DFT results

Formula, Symmetry, Method, Remark, Result
triclinic TiLi2Cs2O4, "P-1, no. 2", HSE, -, computed smallest direct gap 5.70 eV
weberite-type TaDy3O7, "C2221, no. 20", r2SCAN0, without LO-TO splitting, maximum zone-center phonon frequency (no LO-TO splitting) 923 cm⁻¹
orthorhombic antimony telluride(100) surface, "Pnma, no. 62", r2SCAN+rVV10, -, surface formation energy 0.19 J m⁻²
cubic Fe3Ge, "Pm-3m, no. 221", r²SCAN, -, ratio of the second-largest to the largest principal plasma energy 1; flat-surface absorptance averaged over the solar spectrum 37 %; visible light transmission (VLT) at 10 nm film thickness 23 %; Q_LSP (−ε′/ε″) at 300 nm 0.00; R at 300 nm 35 %; absolute reflectance anisotropy between polarizations at 300 nm 0 points
monoclinic Nb25Ca4O40(100) surface, "P2/m, no. 10", r²SCAN, perhaps lowered by a distortion, surface formation energy 0.87 J m⁻²
rhombohedral In2C3N6, "R-3c, no. 167", r2SCAN+rVV10, -, density ρ 3.80 g/cc; formation energy with respect to competing phases 1 meV/atom; cohesive energy (E_coh) 5.27 eV per atom
orthorhombic V3CaO5, "Cmcm, no. 63", "Meep, on r2SCAN+rVV10 with the gap of HSE06", -, extinction ratio of the wire grid at 365 nm 6.2 dB; optical transmission through the wire-grid polarizer (WGP) at 365 nm 82 %
orthorhombic Ga3Pd5La2, "Ibam, no. 72", r²SCAN, -, density ρ 8.73 g/cc; formation energy with respect to competing phases 21 meV/atom; cohesive energy (E_coh) 4.53 eV per atom; DOS at the Fermi level 0.53 per eV per atom